Simulation summary

| formula | case | functional | remark | result |
|---|---|---|---|---|
| the gas-phase dissociative ionization e⁻ + LaI2(OH) → LaI2 + OH⁺ + 2 e⁻ | - | CCSD(T)//ωB97X-D3(BJ) | not checked against measurements | thermochemical onset at 0 K 18.53 eV |
| OH-terminated MgO(111) with a bridging OH density of 13.1 nm⁻² | Al atom (bonded to 3 C, and to O of the surface) of intact adsorbed AlMe3, adsorbed at an areal density of 1.09/nm² | PBEsol ΔSCF on r²SCAN+rVV10 geometries | its lab check passed, but had no case like this; its calibration, in a metal, may not carry over | Al 2p3/2 XPS peak position on a binding-energy scale zeroed at the adsorbate-free surface's vacuum level and calibrated with one measured line 75.47 eV |
| bare Si(001)-2×1 surface | reaction BH3(g) → BH2* + H* (dissociative adsorption) at the two atoms of one dimer (bare Ge and bare Ge), 2.36 nm² surface cell | HSE06-D3(BJ)//r²SCAN+rVV10 | not checked against measurements | adsorption energy prior to reaction, negative for binding -1.49 eV; E$_{rxn}$ (product vs. separated reactants) -1.51 eV |
| gaseous TeMe⁺ | cation of: methyltellurium | ωB97M-V//ωB97X-D3(BJ) | - | ground-state spin multiplicity (2S + 1) 3 |